Computed values

Ti2O in Cmcm by DFT (r2SCAN) -> elastic constant (C11) 377 GPa, elastic constant (C12) 138 GPa, elastic constant (C13) 74.7 GPa, elastic constant (C22) 371 GPa, elastic constant (C23) 115 GPa, elastic constant (C33) 302 GPa